amorphous InGaZnO4 with 6.9 OH groups/nm², surface Ga atom (bonded to 5 O; 4.4 Å below the adsorbate-free surface's top heavy atom) beside reacted SiH2I2 (split into SiH2 (on O), I (on Zn) and I (on In)), adsorbed at a surface density of 0.86 × 10¹⁴ per cm² / r2SCAN+rVV10 (remark: one small patch, and a learned potential made the glass; the surface is metastable, as it has a lower form; other products may be lower) / shortest bond length Ga-O: 1.86 Å / longest bond length Ga-O: 1.99 Å